Computed values

We ran r2SCAN on hydrogen at an interstitial site neighboring a gallium-site vacancy in CuAu-I ordered In0.5Ga0.5As (P-4m2, no. 115) (ordered model with indium and gallium on alternate (001) planes (actual alloy mostly disordered), defect charge -2) and found that its QTAIM charge of a single As atom 2.1 Å away from the defect centre is -0.29 e, its As Bader charge averaged over 2 atoms located 2.5 Å from the center of the defect is -0.57 e, its QTAIM charge of a single As atom 2.6 Å away from the defect centre is -0.55 e, its QTAIM charge of a single Ga atom 3.7 Å away from the defect centre is 0.68 e, its In Bader charge averaged over 2 atoms located 3.7 Å from the center of the defect is 0.70 e and its In Bader charge averaged over 2 atoms located 4.0 Å from the center of the defect is 0.68 e. When a surface As atom (bonded to 3 Ga, and to In of the adsorbate; 0.2 Å below the adsorbate-free surface's top heavy atom) beside reacted InMe3 (split into C2H6In (on As) and CH3 (on Ga)) on clean GaAs(110) surface (adsorbate coverage of 0.74 per nm²) is calculated with r2SCAN on r2SCAN+rVV10 geometries (remark: other products may be lower), the ground-state partial charge on As from Bader analysis is -0.78 e and the As Bader charge (core-hole state, incl. hole charge) is -0.80 e.